First-principles data

Formula, System, Theory, Remark, Result
amorphous Al2O3 with 7.2 OH per nm², "reaction Mo(CO)6 → Mo(CO)5* + CO at a full inhibitor layer of octylphosphonic acid (bound by OctPO3H2 → OctPO3H2*; 4.5 per nm²), less one molecule per cell,, 1.11 nm² cell", r2SCAN+rVV10, not checked against measurements; one patch of a glass that a learned potential made; the reference layer relaxed to a lower form; the slab has a lower form, ΔE_r for forming the adsorbed products from the non-interacting reactants 1.19 eV
clean Ru(0001) surface, "reaction Si(NCO)4 → Si(NCO)3* + NCO*, 1.01 nm² supercell", r2SCAN+rVV10, not checked against measurements, reaction energy to the adsorbed products relative to the separated reactants (annealed surface) -2.53 eV
"H/O/TiN(111) with a full O layer on the next-layer N sites and an H:O ratio of 1:3, H sitting on O", "reaction Ru(PhEt)(Et-chd) → C16H21Ru* + H* (by C-H scission; Ru(PhEt)(Et-chd) = (1-ethyl-1,4-cyclohexadiene)(ethylbenzene)ruthenium), 0.93 nm² supercell", RPBE//r2SCAN+rVV10, not checked against measurements, ΔE_r for forming the adsorbed products from the non-interacting reactants 3.23 eV
"hydroxylated monoclinic HfO2(-111), with 2.3 terminal OH and 2.3 bridging OH per nm²", "reaction O-H* + RuO4 → O-RuO3(OH)*, 1.31 nm² cell", HSE06-D3(BJ)//r2SCAN+rVV10, not checked against measurements; other bonds change too; the reference surface relaxed to a lower form; the surface rearranged as it relaxed, ΔE_r for forming the adsorbed products from the non-interacting reactants -0.76 eV
"native cobalt oxide, modelled as wurtzite CoO(0001) with 5.7 bridging OH/nm²", "reaction O-H* + HfCp2Me2 → O-Hf(C5H5)2Me* + CH4 (HfCp2Me2 = bis(cyclopentadienyl)dimethylhafnium), 1.40 nm² supercell", optB88-vdW//r2SCAN+rVV10, not checked against measurements; this method nearly closes the oxide's gap, "ΔE_r for forming the adsorbed products from the non-interacting reactants -2.29 eV; energy of the separated products relative to the separated reactants -2.01 eV; ΔE_r for non-interacting reactants going to non-interacting products, with the surface annealed -2.46 eV; gaseous product desorption energy 0.28 eV"
clean Ta(110) surface, "reaction HfCl4 → HfCl3* + Cl* at a full inhibitor layer of aniline (bound by aniline → C6H6N* + ½ H2; 2.4 per nm²), 1.23 nm² supercell", optB88-vdW//r2SCAN+rVV10, not checked against measurements, ΔE_r for forming the adsorbed products from the non-interacting reactants -0.67 eV
bare Mo(110), "reaction MoO2Cl2 → MoO2Cl* + Cl* at a full inhibitor layer of CF3C2H4SH (bound by CF3C2H4SH → C3H4SF3* + ½ H2; 5.9 per nm²), 1.54 nm² cell", rev-vdW-DF2//r2SCAN+rVV10, "not checked against measurements; the inhibitors move aside, over an unknown barrier", ΔE_r for forming the adsorbed products from the non-interacting reactants -1.88 eV
bare C54-TiSi2(001), "reaction Ru(EtCp)(dmpd) → C14H19Ru* + H* (by C-H scission; Ru(EtCp)(dmpd) = (2,4-dimethylpentadienyl)(ethylcyclopentadienyl)ruthenium), 1.57 nm² cell", r2SCAN+rVV10, not checked against measurements; other bonds change too; the slab has a lower form, reaction energy to the adsorbed products relative to the separated reactants (annealed surface) -3.57 eV